With RPBE on r²SCAN geometries, we obtain for interstitial Fe in Ta2N (P-31m) (remark: not checked against measurements) an E_sol(Fe) vs. bulk Fe of 4.31 eV.
Calculations on Ta transport along the (10-13)/[1-210] symmetric tilt grain boundary in hexagonal close-packed Ru with DFT (r2SCAN) (remark: this method missed its lab check) yield an energy barrier for migration along [1-210] of the pair formed by Ta on a Ru site and a Ru vacancy of 1.47 eV and an energy barrier for migration along [30-3-2] of the pair formed by Ta on a Ru site and a Ru vacancy of 3.05 eV.
With HISS, we obtain for N vacancy close to the Al0.25Ga0.75N(0001)/Al2O3 interface (6.1 Å into the Al0.25Ga0.75N from interface 2, the N face, (000-1), of Al0.25Ga0.75N against Al2O3, total charge +1, reaction: the N vacancy + H2 → 2 H on its cations) (remark: one path at one site in one model; the H2 is bound to the site; the start is hardly a minimum; not checked against measurements) a reaction energy ΔEr (EFS − EIS) of -2.02 eV.
With DFT (r2SCAN), we obtain for Cl interstitial in an amorphous In-Zn mixed oxide (In:Zn = 2:1 by moles of metal) (charge -1, as a chloride ion, with Cl bonded to Zn at 2.32 Å, Zn at 2.35 Å, In at 2.60 Å) (remark: a learned potential made the glass) a highest local vibrational mode frequency of the defect (harmonic, frozen host) of 270 cm⁻¹ and a q_Bader of that Cl of -0.67 e.
With PBEsol on HSE06 geometries, we obtain for a Ga dangling bond (backed by two As and one O) with added OH (charge 0; 0.2 Å into the amorphous Al2O3 from the interface; nearest its centre are O at 0.6 Å, H at 1.0 Å and Ga at 1.4 Å) in a stack of Al2O3/In0.5Ga0.5As(001) stack (cation-terminated substrate) (remark: atoms' shifts narrowly missed their lab check; one small model of the interface; the alloy is an ordered stand-in) a defect-induced Ga 2p BE shift in the initial-state approximation (one atom, 1.4 Å from the defect center) of -0.19 eV, a defect-induced O 1s BE shift in the initial-state approximation (one atom, 2.7 Å from the defect center) of 0.00 eV, a defect-induced O 1s BE shift in the initial-state approximation (one atom, 2.9 Å from the defect center) of 0.23 eV, a defect-induced As 3d BE shift in the initial-state approximation (one atom, 3.0 Å from the defect center) of -0.03 eV, a defect-induced O 1s BE shift in the initial-state approximation (one atom, 3.1 Å from the defect center) of -0.03 eV and a defect-induced As 3d BE shift in the initial-state approximation (one atom, 3.3 Å from the defect center) of 0.02 eV.
Calculations on an O atom (bonded to 1 In and 2 Ga; 3.16 Å from the defect) at an O vacancy with one H 2.7 Å away (charge -1; as H on metal; the missing O was bonded to 1 Ga and 2 Zn; the metals nearest to the vacant site are Ga at 1.4 Å, Zn at 1.8 Å, Ga at 2.9 Å, Zn at 3.4 Å and Ga at 3.7 Å) in amorphous InGaZnO4 of low density (5.53 g/cm³) with DFT (r2SCAN) (remark: not checked against measurements; a learned potential made the glass; metals trap two of the electrons, and in HSE06 such forms are almost never as stable as charge +1; without the cell's charged background, about 0.2 eV higher per unit of positive charge; with the core hole its sign may differ) yield an initial-state O 1s core-level shift (CLS) from the mean O binding energy in the defect-free film of 0.12 eV and an O 1s binding energy shift without final-state effects, relative to the same atom in the absence of the defect of -0.07 eV.
With r²SCAN on r²SCAN+rVV10 geometries, we obtain for 2H-WS2:F (P63/mmc, [F] = 7.7×10²⁰ cm⁻³, 2.08% of S sites) (bulk vdW solid, neutral dopant array, undoped-host lattice parameters from r2SCAN+rVV10, site point group m, SOC off) (remark: not checked against measurements; another form is close in energy, and other methods may prefer it) a magnetic moment per dopant atom of 1 Bohr magnetons, a spin magnetic moment at the F site of 0.05 Bohr magnetons and a spin moment on the atoms adjacent to F of 0.68 Bohr magnetons.
With r²SCAN+rVV10//rev-vdW-DF2, we obtain for SiH3 adsorbed on Ni-terminated δ-Ni2Si(100) (axes b < a < c) precovered with 22.9 Ni per nm² (surface cell area 1.05 nm²) (remark: the same calculation in rev-vdW-DF2 missed its lab check on clean surfaces; may include the slab's own magnetism) a formation energy (reference species: SiH4(g), H2(g)) of -2.34 eV and a coverage-induced change in adsorption energy from the clean surface (positive if weaker) of -0.15 eV.
With hybrid DFT (HSE06), we obtain for Ir_Cd in Mg3CdTe4 (P-43m, No. 215) (ordered structure, atoms exchanged with the bulk elements) (remark: a hybrid suits this metal reservoir poorly; not checked against measurements) a defect formation enthalpy with the Fermi energy at midgap of 2.98 eV, a preferred defect charge q with the electron chemical potential at mid-gap of 0.00 e, a defect formation energy ΔHD,q (q = +2, EF = EV) of 2.19 eV, a defect formation energy ΔHD,q (q = +1, EF = EV) of 2.33 eV, a defect formation energy ΔHD,q (q = 0, EF = EV) of 2.98 eV and a defect formation energy ΔHD,q (q = -1, EF = EV) of 5.03 eV.
Calculations on a threefold-coordinated Si atom with one dangling bond and three O neighbours, near the interface between SiO2 and Si(001) (3.1 Å into the amorphous SiO2 from interface 1, total charge 0, reaction: Si-H + H2O → Si-OH + H2) with r²SCAN+rVV10 (remark: one path at one site in one model; not checked against measurements) yield an initial-state energy EIS referenced to the isolated neutral passivated dangling bond and H2O(g) of -0.62 eV, an energy of the transition state with respect to a lone neutral passivated site and a free H2O molecule of 1.06 eV and a final-state energy relative to the isolated neutral passivated site and gas-phase H2O of -1.35 eV.
Calculations on O_i in β-Si3N4 (P63/m, No. 176) (electrically neutral) with r²SCAN + T-matrix (remark: not checked against measurements; this method makes the pure crystal's conductivity far too high) yield a lowest resonance frequency of phonon scattering from scattering phase shifts, sharp and broad resonances alike of 5.8 THz.
Calculations on a vacant Si site near the interface of Al2O3 on 4H-SiC(0001) (in 4H-SiC, 1.4 Å from C-face Al2O3/4H-SiC(000-1) interface 2, site coordinated by 4 C) with HISS (remark: one site in one model; the defect moves or rebonds away from this site; includes a wider rearrangement of the stack; not converged with the cell's size; the same calculation in HSE06 missed its lab check) yield a Hubbard U of the defect level, U_eff, with q = +1 as the middle charge state of -0.24 eV.
Calculations on the (Cu_i + Al_Hf) complex in monoclinic HfO2 (charge +1, spin 1/2, about C1 symmetry, nucleus: Cu with 5 O at 1.90 to 2.30 Å, 1 Al at 2.49 Å and 1 Hf at 2.69 Å, part of the defect and with the most spin) with PBEsol on HSE06 geometries (remark: transition-metal guests' couplings missed their lab check; the orbital term is left out, and may be large) yield an anisotropic part (A∥ − A_iso)/2 of the ⁶³Cu hyperfine interaction of -208 MHz.
With hybrid DFT (HSE06), we obtain for O on N's site next to a vacancy of B in BN (F-43m) (charge 0, spin 1, about C3v symmetry, nucleus: B with 4 N at 1.51 to 1.58 Å, 1.51 Å from the atom with the most spin, mean of 3 alike) an e²qQ/h for ¹¹B of -0.45 MHz, a nuclear quadrupole coupling asymmetry η of 0.54, a net spin within the atom's Voronoi cell of -0.008 electrons, a spin-up minus spin-down s occupation in the atom's PAW sphere of -0.004 electrons and a Np↑ − Np↓ in the atom's PAW sphere of -0.011 electrons.
With HSE06 on r²SCAN geometries, we obtain for a Ga atom (bonded to 4 O; 3.63 Å from the defect) at an O vacancy holding one H (charge -1; as H on metal; the missing O was bonded to 2 In and 1 Ga; nearest metals In at 1.9 Å, In at 1.9 Å, Ga at 1.9 Å, In at 3.3 Å and Ga at 3.5 Å) in amorphous indium gallium oxide with an atomic In:Ga ratio of 1:2 (remark: such values missed their lab check; a learned potential made the glass; metals trap two of the electrons, and in HSE06 such forms are almost never as stable as charge +1; the sign means little, as η is near 1) a ⁷¹Ga quadrupole coupling C_Q (eQV_zz/h) of -8.4 MHz.
Calculations on hydrogen interstitial (H_i) in a-In-Ga-Zn-O with In:Ga:Zn = 5:1:3 (independent structural model 4 with 168 atoms) with DFT (r2SCAN) (remark: a learned potential made the glass; the activation energy is too high, to judge by measurements) yield a long-range diffusion barrier relative to the most stable site, q = +1 of 1.18 eV.